Simulation summary

With CCSD(T)//ωB97X-D3(BJ), we obtain for the gas-phase ion-pair formation e⁻ + F2 → F⁺ + F⁻ + e⁻ (parent molecule: fluorine) (remark: not checked against measurements) a thermodynamic energy threshold E_thr at 0 K of 15.50 eV.
Calculations on dissociative electron attachment to gas-phase WSCl yielding WCl⁻ + S with CCSD(T)//ωB97X-D3(BJ) (remark: not checked against measurements) yield a thermodynamic energy threshold E_thr at 0 K of 3.91 eV.
With ωB97M-V//ωB97X-D3(BJ), we obtain for the gas-phase ion-pair formation e⁻ + SnMeI → SnMe⁺ + I⁻ + e⁻ (remark: not checked against measurements) a thermodynamic energy threshold E_thr at 0 K of 6.50 eV.
Calculations on the gas-phase ion-pair formation e⁻ + CH2=CF → CF⁺ + CH2⁻ + e⁻ (parent molecule: 1-fluorovinyl radical) with ωB97M-V//ωB97X-D3(BJ) (remark: not checked against measurements) yield a thermodynamic energy threshold E_thr at 0 K of 13.77 eV.
With B2GP-PLYP-D3(BJ)//ωB97X-D3(BJ), we obtain for the gas-phase ion-pair formation e⁻ + Rh(C4H6) → Rh⁻ + 1,3-C4H6⁺ + e⁻ (ligand: butadiene) (remark: not checked against measurements; an atom's spin-orbit lowering may be too small) a thermodynamic energy threshold E_thr at 0 K of 10.01 eV.
With B2GP-PLYP-D3(BJ)//ωB97X-D3(BJ), we obtain for the gas-phase dissociative electron attachment e⁻ + SiMe2(SiMe3) → SiMe2 + SiMe3⁻ (remark: not checked against measurements) a thermodynamic energy threshold E_thr at 0 K of 1.64 eV.
Calculations on the dissociation of an isolated OsI2 molecule into OsI and I⁻ upon capture of a free electron with B2GP-PLYP-D3(BJ)//ωB97X-D3(BJ) (remark: not checked against measurements; includes a large, rough spin-orbit shift) yield a thermodynamic energy threshold E_thr at 0 K of 0.16 eV.
Calculations on the polar dissociation of an isolated RuOBr4 molecule to RuOBr3⁺ and Br⁻ by electron impact with B2GP-PLYP-D3(BJ)//ωB97X-D3(BJ) (remark: not checked against measurements) yield a thermodynamic energy threshold E_thr at 0 K of 7.33 eV.
Calculations on the gas-phase ion-pair formation e⁻ + Al(NMe2)2 → Al(NMe2)⁺ + NMe2⁻ + e⁻ with PBE0-D3(BJ)//ωB97X-D3(BJ) (remark: not checked against measurements) yield a thermodynamic energy threshold E_thr at 0 K of 9.27 eV.
With PBE0-D3(BJ)//ωB97X-D3(BJ), we obtain for dissociative ionization of gas-phase WClBr3 by electron impact to give WClBr2⁺ + Br + 2e⁻ (remark: not checked against measurements; a ground state's spin is unsure) a thermodynamic energy threshold E_thr at 0 K of 11.32 eV.
Calculations on the dissociation of an isolated ScCl2(NCO) molecule into ScCl(NCO) and Cl⁻ upon capture of a free electron with B2GP-PLYP-D3(BJ)//ωB97X-D3(BJ) (remark: not checked against measurements) yield a thermodynamic energy threshold E_thr at 0 K of 1.89 eV.
Calculations on the gas-phase dissociative ionization e⁻ + Ru(EtCp)Me(CO) → Ru(EtCp)Me + CO⁺ + 2 e⁻ with ωB97M-V//ωB97X-D3(BJ) (remark: not checked against measurements) yield a thermodynamic energy threshold E_thr at 0 K of 15.99 eV.